| Crystal | Symmetry | Case | Method | Result |
|---|---|---|---|---|
| strontium copper sulfide Sr<sub>2</sub>Cu<sub>3</sub>S<sub>5</sub> | #71 | - | LDA | density of states within about 0.4 eV of the Fermi level 0.435 states/eV per atom |
| Pt-Ag compound Pt<sub>5</sub>Ag | #65 | (100)-oriented surface, d<sub>slab</sub> = 7.9 Å | EAM (force field) | surface energy 2.0 J/m2 |
| As | #164 | isolated sheet, thickness of 2 layers | r²SCAN+D4 | ionization energy 5.3 eV |
| ordered Mg<sub>0.4</sub>Zn<sub>0.6</sub>S<sub>0.2</sub>Se<sub>0.8</sub>(11-20) surface | #160 | d<sub>slab</sub> = 8.0 Å | r2SCAN | ionization energy 6.2 eV |